First-principles data

Compound; Symmetry; Case; Functional; Remark; Result
diamond (carbon); -; substitutional Be impurity complexed with a substitutional Be impurity, global-minimum configuration found for each charge state; hybrid DFT (HSE06); -; "algebraically smallest eigenvalue of P_ij, the elastic dipole tensor, in the 0 charge state (positive if the crystal expands) 1.4 eV; P_2 (q = 0), elastic dipole tensor eigenvalue with P_1 ≤ P_2 ≤ P_3 (positive for expansion) 25.1 eV; highest principal component of the elastic dipole tensor, P_max (charge state 0, positive for expansion of the host) 25.1 eV"
the aqueous cleavage of the Si-O bond of Si(CH3)(OH)2-OSiH3 (a cluster model of a low-k organosilicate) by F⁻; -; 1 further explicit water, etchant at 1 mol/L, associative path; ωB97M-V/SMD//B3LYP-D4; "this method missed its lab check; with so few waters the separated reactants lie too high, so the etchant seems too reactive"; "ΔE_elec of the reactant complex vs. separated reactants -62.8 kJ/mol; electronic energy of the Si–F bond-forming first transition state with respect to the separated reactants -36.6 kJ/mol; ΔE_elec of the intermediate (adduct) vs. separated reactants -48.7 kJ/mol; relative electronic energy of TS2 (Si-O scission, separated reactants as zero) -22.9 kJ/mol; electronic energy change from the isolated reactants to the product complex -46.2 kJ/mol"
oxygen vacancy with incorporated nitrogen near the interface between amorphous HfO2 and the amorphous In3GaZn2O8 beneath it; -; z = 0.0 Å into amorphous HfO2, with z = 0 at interface 2; TASK; "one site in one model; the glass itself may hold the carrier; a nearby site is lower; a lower state of another sort isn't counted; includes a wider rearrangement of the stack; the same calculation in HSE06 missed its lab check"; E_t − E_v (+5/+4), a-In3GaZn2O8 0.34 eV
Ni2Al3; P-3m1, no. 164; Ir dissolved, chemical-potential range limited by precipitation of the pure elements or by vacancies forming spontaneously, without other compounds as competing phases; DFT (r2SCAN); this method missed its lab check; "equilibrium activation energy Q for diffusion via Ni vacancies in the Ni-rich limit, measured from its lowest-energy site 5.19 eV; activation energy for Ni-vacancy-mediated diffusion at equilibrium under Al-rich conditions, referenced to the most stable site 3.59 eV"
amorphous multicomponent oxide with In, Ga and Zn cations in a mole ratio of 3:1:2; -; "Zn atom (bonded to 4 O and 1 H; to 4 O without the defect; 1.79 Å from the defect) at interstitial H (charge -1; as H on metal; nearest metals Zn at 1.6 Å, Zn at 1.8 Å, Zn at 3.0 Å, Zn at 3.6 Å and Ga at 3.7 Å)"; LAK on r2SCAN geometries; "such values missed their lab check; a learned potential made the glass; usually not the lowest form at this charge; includes a lasting rearrangement of the glass"; zinc-67 quadrupolar coupling C_Q -23.9 MHz
amorphous In-Ga oxide (In:Ga = 1:5); -; "Ga atom (with a share of the trapped electrons; neighbours O at 1.90, 1.91 and 1.92 Å; H at 2.17 Å; nearest metal Ga at 2.38 Å; 1.44 Å from the defect) at an O vacancy holding one H (charge -1; as H on metal; the missing O was bonded to 1 In and 2 Ga; nearest metals Ga at 1.4 Å, Ga at 1.6 Å, In at 2.4 Å, Ga at 2.8 Å and Ga at 3.4 Å)"; DFT (r2SCAN); "such values missed their lab check; a learned potential made the glass; metals trap two of the electrons, and in HSE06 such forms are almost never as stable as charge +1"; "C_Q(⁷¹Ga) -27.5 MHz; EFG asymmetry parameter η 0.32"
molybdenum(IV) sulfide; -; S primary knock-on atom (PKA), 2H, PKA with 3 Mo neighbours, 150 atoms, T = 0 K, r2SCAN+rVV10 lattice, ≈3° from the reverse of one bond vector, 98° from the closest bond vector, θ_c = 133°, passing 0.2 Å from the S atom 4.8 Å ahead; r2SCAN molecular dynamics; not checked against measurements; "stored energy E_stored of the relaxed displacement damage from a primary knock-on atom of 9.09 eV 6.01 eV; stored energy E_stored of the relaxed displacement damage from a primary knock-on atom of 9.95 eV 6.05 eV"
elementary reaction cyclo[CH(SiH3)CHCHCHCH]_ads → cyclo[CH(SiH2)CHCHCHCH]_ads + H_ads over Mo/Si-terminated tetragonal-phase MoSi2(110); -; -; harmonic transition-state theory on RPBE//rev-vdW-DF2; an earlier saddle may be higher; "decadic logarithm of the forward rate coefficient in s⁻¹ at 200 °C 13.0; decadic logarithm of the forward rate coefficient in s⁻¹ at 300 °C 13.1; decadic logarithm of the forward rate coefficient in s⁻¹ at 400 °C 13.1; log10 of the reverse reaction rate per site in s⁻¹ at unit coverages and 300 °C 12.1; reactive sticking coefficient at 300 °C (log10) -0.4"
amorphous multicomponent oxide with In, Ga and Zn cations in a mole ratio of 1:1:2; -; "Ga atom (neighbours O at 1.83, 1.86 and 1.88 Å; H at 1.61 Å; nearest metal Ga at 3.05 Å; 1.61 Å from the defect) at an O vacancy holding two H (charge 0; as two H on metals; the missing O was bonded to 1 Ga and 2 Zn; nearest metals Ga at 1.9 Å, Zn at 1.9 Å, Zn at 2.1 Å, Zn at 3.1 Å and Ga at 3.3 Å)"; r2SCAN ΔSCF; "not checked against measurements; a learned potential made the glass"; Ga 2p core-level binding energy shift relative to the Ga average in the defect-free film 0.12 eV
breaking of the Si-N bond in a cluster model of SiCN, SiF3-N(CH3)SiH3, on reaction with HF2⁻ in the aqueous phase; -; plus 3 explicit H2O, etchant conc. 1 M, proceeding associatively on a path other than the lowest found; LC-ωPBE-D3(BJ)/SMD//B3LYP-D4; "this method missed its lab check; ωB97M-V's Si-N barriers are far below those from measured etch rates"; maximum Gibbs energy rise from the reactants or any minimum to a later transition state at 25 °C 45.5 kJ/mol
EtOH adsorbed on Ge(111), with one Cl on each top Ge atom; -; not dissociated, surface concentration 0.80E14 cm-2; RPBE-D3//r2SCAN+rVV10; not checked against measurements; adsorption energy, defined as E(adsorbate/surface) − E(surface) − E(free adsorbate) -0.24 eV
gaseous ZrF4(NHMe2); -; name: (dimethylamine)tetrafluorozirconium; binary-encounter-Bethe (BEB) theory on G0W0 levels//ωB97X-D3(BJ); not checked against measurements; "σ_ion (total, electron impact, 12 eV) 0.0297 Å²; σ_ion (total, electron impact, 15 eV) 0.455 Å²; σ_ion (total, electron impact, 20 eV) 3.46 Å²; σ_ion (total, electron impact, 30 eV) 8.62 Å²; σ_ion (total, electron impact, 50 eV) 13.9 Å²; σ_ion (total, electron impact, 70 eV) 15.8 Å²"